Crystal; System; Theory; Remark; C_Q(¹⁷O) [MHz]
amorphous InGaZnO4 generated with a cooling rate of 3 K/ps; "O atom (bonded to 2 In, 1 Ga and 1 Zn; 2.72 Å from the defect) at an O vacancy (charge +2; the missing O was bonded to 1 In, 2 Ga and 1 Zn; nearest metals In at 2.2 Å, Zn at 2.4 Å, Ga at 2.5 Å, Ga at 2.8 Å and In at 3.1 Å)"; LAK on r²SCAN geometries; "such values missed their lab check; a learned potential made the glass"; -3.79
amorphous In-Ga-Zn oxide (In:Ga:Zn = 2:1:3); "O atom (bonded to 1 In, 1 Ga and 1 Zn; 3.79 Å from the defect) at interstitial H (charge -1; as H on metal; nearest metals Ga at 1.6 Å, Ga at 2.0 Å, Zn at 2.6 Å, Zn at 3.1 Å and In at 3.3 Å)"; HSE06 on r²SCAN geometries; "such values missed their lab check; a learned potential made the glass; usually not the lowest form at this charge"; 4.98